amorphous In-Ga-Zn oxide (In:Ga:Zn = 1:3:2), O atom (bonded to 1 In, 1 Ga and 1 Zn; 3.56 Å from the defect) at an O vacancy holding one H (charge -1; as H on metal; the missing O was bonded to 2 In, 1 Ga and 1 Zn; nearest metals In at 2.0 Å, In at 2.2 Å, Ga at 2.2 Å, Zn at 2.3 Å and Ga at 3.5 Å); LAK on r2SCAN geometries (remark: such values missed their lab check; a learned potential made the glass; metals trap two of the electrons, and in HSE06 such forms are almost never as stable as charge +1); C_Q(¹⁷O): 4.84 MHz
amorphous mixed oxide of indium, gallium and zinc in the atomic proportions 1:1:4, O atom (bonded to 1 Ga and 3 Zn; 2.68 Å from the defect) at an O vacancy holding two H (charge 0; as two H on metals; the missing O was bonded to 2 Ga and 1 Zn; nearest metals Zn at 1.9 Å, Ga at 1.9 Å, Ga at 2.1 Å, Ga at 3.0 Å and Ga at 3.1 Å); LAK on r2SCAN geometries (remark: such values missed their lab check; a learned potential made the glass; includes a lasting rearrangement of the glass); C_Q(¹⁷O): 1.83 MHz
amorphous InGaZnO4, O atom (neighbours Ga at 2.00 Å (which has 4 O), Zn at 2.08 Å (4 O), In at 2.09 Å (4 O), Zn at 2.14 Å (4 O); 3.72 Å from the defect) at interstitial H (charge -1; as H on metal; nearest metals Zn at 1.6 Å, Ga at 1.9 Å, Zn at 2.7 Å, Zn at 3.0 Å and Zn at 3.6 Å); HSE06 on r2SCAN geometries (remark: such values missed their lab check; a learned potential made the glass; usually not the lowest form at this charge); C_Q(¹⁷O): -3.04 MHz; EFG asymmetry parameter η: 0.67
amorphous mixed oxide of indium, gallium and zinc in the atomic proportions 10:1:1, O atom (bonded to 2 In and 1 Ga at 1.82 to 2.10 Å), sample 2, generated by quenching, no defect introduced; r2SCAN with semicore states (remark: such values missed their lab check; a learned potential made the glass); C_Q(¹⁷O): 5.12 MHz
amorphous mixed oxide of indium, gallium and zinc in the atomic proportions 5:1:3, O atom (bonded to 1 In, 1 Ga and 1 Zn; to 2 In, 1 Ga and 1 Zn without the defect; 3.39 Å from the defect) at an O vacancy (charge +2; the missing O was bonded to 1 Ga and 2 Zn; nearest metals Zn at 2.4 Å, Ga at 2.5 Å, Zn at 2.7 Å, Zn at 3.0 Å and Zn at 3.4 Å); LAK on r2SCAN geometries (remark: such values missed their lab check; a learned potential made the glass; includes a lasting rearrangement of the glass); C_Q(¹⁷O): 4.24 MHz
a-In-Zn-O (cation ratio In:Zn = 5:1), O atom (bonded to 4 In; 3.50 Å from the defect) at interstitial H (charge -1; as H on metal; nearest metals In at 1.9 Å, In at 2.0 Å, In at 2.2 Å, In at 3.2 Å and Zn at 3.3 Å); r2SCAN meta-GGA (remark: such values missed their lab check; a learned potential made the glass; usually not the lowest form at this charge); C_Q(¹⁷O): -1.55 MHz; EFG asymmetry parameter η: 0.54
amorphous mixed oxide of indium, gallium and zinc in the atomic proportions 3:1:1, O atom (bonded to 4 In; 2.88 Å from the defect) at an O vacancy holding one H (charge +1; as H on metal; the missing O was bonded to 3 In and 1 Ga; nearest metals Ga at 1.7 Å, In at 2.3 Å, In at 2.6 Å, In at 2.7 Å and In at 3.3 Å); r2SCAN meta-GGA (remark: such values missed their lab check; a learned potential made the glass); C_Q(¹⁷O): 3.47 MHz; EFG asymmetry parameter η: 0.78
amorphous In-Ga oxide (In:Ga = 1:1), O atom (bonded to 2 In and 2 Ga; 2.76 Å from the defect) at an O vacancy holding one H (charge +1; as H on metal; the missing O was bonded to 1 In and 2 Ga; nearest metals Ga at 1.8 Å, In at 2.0 Å, Ga at 2.7 Å, Ga at 3.0 Å and In at 3.2 Å); HSE06 on r2SCAN geometries (remark: such values missed their lab check; a learned potential made the glass); C_Q(¹⁷O): -2.96 MHz
a-Ga-Zn-O (cation ratio Ga:Zn = 2:1), O atom (bonded to 1 Ga and 2 Zn; 3.17 Å from the defect) at an O vacancy holding one H (charge -1; as H on metal; the missing O was bonded to 3 Ga; nearest metals Ga at 1.9 Å, Ga at 1.9 Å, Ga at 2.3 Å, Zn at 3.2 Å and Ga at 3.3 Å); r2SCAN meta-GGA (remark: such values missed their lab check; a learned potential made the glass; metals trap two of the electrons, and in HSE06 such forms are almost never as stable as charge +1); C_Q(¹⁷O): -4.05 MHz; EFG asymmetry parameter η: 0.56
amorphous mixed oxide of indium, gallium and zinc in the atomic proportions 4:2:3, O atom (bonded to 2 In and 2 Zn at 1.98 to 2.23 Å), sample 5, generated by quenching, no defect introduced; HSE06 on r2SCAN geometries (remark: such values missed their lab check; a learned potential made the glass; the sign means little, as η is near 1); C_Q(¹⁷O): -2.24 MHz
a-In-Zn-O (cation ratio In:Zn = 1:3), O atom (neighbours Zn at 1.87 Å (which has 3 O), Zn at 2.06 Å (5 O), In at 2.09 Å (5 O), Zn at 2.13 Å (5 O); 2.45 Å from the defect) at an O vacancy (charge +2; the missing O was bonded to 1 In and 3 Zn; nearest metals Zn at 2.0 Å, Zn at 2.3 Å, In at 2.6 Å, Zn at 2.7 Å and Zn at 3.3 Å); LAK on r2SCAN geometries (remark: such values missed their lab check; a learned potential made the glass; the sign means little, as η is near 1); C_Q(¹⁷O): 2.25 MHz; EFG asymmetry parameter η: 0.89
amorphous mixed oxide of indium, gallium and zinc in the atomic proportions 1:1:2, O atom (bonded to 2 Ga and 1 Zn at 1.85 to 1.90 Å), sample 1, generated by quenching, no defect introduced; HSE06 on r2SCAN geometries (remark: such values missed their lab check; a learned potential made the glass); C_Q(¹⁷O): 5.36 MHz
a-In-Ga-O (cation ratio In:Ga = 2:1), O atom (of a hydroxyl; neighbours Ga at 1.91 Å (which has 5 O), Ga at 2.08 Å (5 O), In at 2.52 Å (6 O); H at 0.978 Å; 0.98 Å from the defect) at interstitial H (charge +1; as a hydroxyl; nearest metals Ga at 2.4 Å, In at 2.4 Å, Ga at 2.6 Å, Ga at 2.6 Å and In at 2.8 Å); LAK on r2SCAN geometries (remark: such values missed their lab check; a learned potential made the glass; includes a lasting rearrangement of the glass; the sign means little, as η is near 1); C_Q(¹⁷O): -5.05 MHz; EFG asymmetry parameter η: 0.79
amorphous mixed oxide of indium, gallium and zinc in the atomic proportions 2:1:1, O atom (bonded to 2 In, 1 Ga and 1 Zn at 1.91 to 2.17 Å), sample 2, generated by quenching, no defect introduced; r2SCAN with semicore states (remark: such values missed their lab check; a learned potential made the glass); C_Q(¹⁷O): -3.16 MHz
amorphous mixed oxide of indium, gallium and zinc in the atomic proportions 2:1:2, O atom (bonded to 3 In and 1 Zn; 2.61 Å from the defect) at interstitial H (charge -1; as H on metal; nearest metals Zn at 1.7 Å, Zn at 1.7 Å, In at 2.7 Å, In at 3.2 Å and Zn at 3.4 Å); r2SCAN meta-GGA (remark: such values missed their lab check; a learned potential made the glass; usually not the lowest form at this charge); C_Q(¹⁷O): -2.24 MHz; EFG asymmetry parameter η: 0.26
amorphous mixed oxide of indium, gallium and zinc in the atomic proportions 3:1:2, O atom (bonded to 4 In; 3.18 Å from the defect) at an O vacancy (charge +2; the missing O was bonded to 3 In; nearest metals In at 2.1 Å, In at 2.2 Å, In at 2.6 Å, In at 2.7 Å and Zn at 3.6 Å); LAK on r2SCAN geometries (remark: such values missed their lab check; a learned potential made the glass); C_Q(¹⁷O): 1.67 MHz